Computed values

Na3O7Si2Tm (P63, hexagonal) | r2SCAN meta-GGA | electron effective mass in the ab plane: 0.53 m_0 | me*[001]: 0.51 m_0
AgMgRhCl6 (P-31c) | r2SCAN meta-GGA | electron effective mass in the ab plane: 3.7 m_0 | me*[001]: 1.6 m_0
Ac2PaRb2Se6 (C2/m, monoclinic) | r²SCAN+rVV10 | electron mass parallel to the b-axis: 2.8 m_0 | electron mass 3° off the a-axis: 3.0 m_0 | electron effective mass at 3° from c*: 18 m_0
Ag2O4S (I-42m, tetragonal) | r2SCAN meta-GGA | electron effective mass in the ab plane: 0.45 m_0 | me*[001]: 0.64 m_0
F6GaMnRb (P312, trigonal) | r²SCAN+U | electron effective mass in the ab plane: 0.56 m_0 | me*[001]: 0.65 m_0
PS2SeTl (Immm, orthorhombic) | r²SCAN+rVV10 | effective mass of electrons along the crystallographic a axis: 0.60 m_0 | me*[001]: 0.74 m_0 | electron mass parallel to the b-axis: 1.1 m_0
C12H12CoN2O6V2 (P-1, triclinic) | r²SCAN+rVV10 | electron effective mass along a direction 2° from [1−10]: 10 m_0 | electron effective mass along a direction 3° from [110]: 17 m_0
K4La3O8Pu (R-3m, rhombohedral) | r2SCAN meta-GGA | electron effective mass in the ab plane: 5.9 m_0 | me*[001]: 29 m_0
Ba3P4 (Fdd2, orthorhombic) | r²SCAN+rVV10 | effective mass of electrons along the crystallographic a axis: 0.59 m_0 | electron mass parallel to the b-axis: 0.86 m_0 | me*[001]: 1.2 m_0
Cs2PdI2Cl2 (Cmmm) | r²SCAN+rVV10 | effective mass of electrons along the crystallographic a axis: 0.24 m_0 | electron mass parallel to the b-axis: 0.93 m_0 | me*[001]: 24 m_0
CsGdO3Zn (Cmcm, orthorhombic) | r2SCAN meta-GGA | me*[001]: 0.37 m_0 | effective mass of electrons along the crystallographic a axis: 0.39 m_0 | electron mass parallel to the b-axis: 0.41 m_0
Na2BeSi2O6 (Fdd2) | r2SCAN meta-GGA | effective mass of electrons along the crystallographic a axis: 0.50 m_0 | electron mass parallel to the b-axis: 0.51 m_0 | me*[001]: 0.52 m_0
TlMnSbCl6 (P312) | r²SCAN+U+rVV10 | electron effective mass in the ab plane: 1.4 m_0 | me*[001]: 0.99 m_0
RaNiCm2O5 (Immm, orthorhombic) | r²SCAN+U | me*[001]: 0.70 m_0 | electron mass parallel to the b-axis: 1.1 m_0 | effective mass of electrons along the crystallographic a axis: 1.6 m_0
DyScO2Se (P21/m) | r2SCAN meta-GGA | conduction-band effective mass at 10° from the c axis: 0.59 m_0 | electron effective mass at 10° from the normal to the bc plane: 0.93 m_0 | electron mass parallel to the b-axis: 0.96 m_0
K3Pm2TmTe6 (C2/m) | r²SCAN+rVV10 | effective mass of electrons along the crystallographic a axis: 0.42 m_0 | electron mass parallel to the b-axis: 0.42 m_0 | effective electron mass along c*: 0.73 m_0
GePSe (Pnna, orthorhombic) | r²SCAN+rVV10 | me*[001]: 0.79 m_0 | electron mass parallel to the b-axis: 0.90 m_0 | effective mass of electrons along the crystallographic a axis: 0.97 m_0
Ca3Dy2N6U (C2/m, monoclinic) | r2SCAN meta-GGA | effective electron mass along c*: 3.1 m_0 | electron mass parallel to the b-axis: 3.5 m_0 | effective mass of electrons along the crystallographic a axis: 6.7 m_0
SrB2S4 (P21/c) | r2SCAN meta-GGA | electron effective mass at 23° from c*: 1.4 m_0 | electron mass parallel to the b-axis: 2.1 m_0 | electron mass 23° off the a-axis: 2.3 m_0
AgBaCeSeTe2 (Cmcm, orthorhombic) | r²SCAN+rVV10 | effective mass of electrons along the crystallographic a axis: 0.63 m_0 | electron mass parallel to the b-axis: 0.76 m_0 | me*[001]: 1.3 m_0
CdF12Sb2 (P-1, triclinic) | r²SCAN+rVV10 | effective electron mass at 15° to the b* axis: 0.60 m_0 | electron mass 7° off the a-axis: 0.65 m_0 | electron effective mass at 4° from c*: 0.76 m_0
AgAsSe2 (R-3m, rhombohedral) | r2SCAN meta-GGA | electron effective mass in the ab plane: 0.14 m_0 | me*[001]: 0.24 m_0
MoO3 (Pc, monoclinic) | r²SCAN+rVV10 | me*[001]: 0.57 m_0 | electron mass parallel to the b-axis: 1.0 m_0
ordered Zr0.5Ti0.5S3 (Pm, monoclinic) | r²SCAN+rVV10 | electron mass parallel to the b-axis: 0.44 m_0 | electron mass 5° off the a-axis: 1.8 m_0 | electron effective mass at 5° from c*: 5.8 m_0
As6Si2Sr5 (Pbam, orthorhombic) | r²SCAN+rVV10 | me*[001]: 0.12 m_0 | electron mass parallel to the b-axis: 0.42 m_0 | effective mass of electrons along the crystallographic a axis: 0.49 m_0
CuH4MgNa (P21/m, monoclinic) | r2SCAN meta-GGA | conduction-band effective mass at 18° from the c axis: 0.44 m_0 | electron effective mass at 18° from the normal to the bc plane: 0.59 m_0 | electron mass parallel to the b-axis: 0.75 m_0
CaRb2Se2 (Ibam, orthorhombic) | r²SCAN+rVV10 | me*[001]: 0.30 m_0 | effective mass of electrons along the crystallographic a axis: 0.33 m_0 | electron mass parallel to the b-axis: 0.38 m_0
MoSe4Te2W2 (P3m1, trigonal) | r²SCAN+rVV10 | electron effective mass in the ab plane: 0.34 m_0 | me*[001]: 8.4 m_0
(HCl)2(Cl2) (Cm) | r²SCAN+rVV10 | electron effective mass at 22° from the normal to the bc plane: 5.2 m_0 | electron mass parallel to the b-axis: 6.1 m_0 | electron effective mass along a direction 5° from [10−1]: 8.9 m_0
B2Ca3N4 (C2/m, monoclinic) | r2SCAN meta-GGA | conduction-band effective mass at 7° from the c axis: 0.70 m_0 | electron mass parallel to the b-axis: 1.2 m_0 | electron effective mass at 7° from the normal to the bc plane: 1.8 m_0
AgLiSc2Se4 (P2/m, monoclinic) | r2SCAN meta-GGA | electron mass 19° off the a-axis: 0.79 m_0 | electron mass parallel to the b-axis: 0.87 m_0 | electron effective mass at 19° from c*: 1.2 m_0
Ba2Ge4O13Y2 (C2/c, monoclinic) | r2SCAN meta-GGA | electron effective mass at 16° from c*: 0.47 m_0 | effective electron mass m*e (⊥ to that direction): 0.44 m_0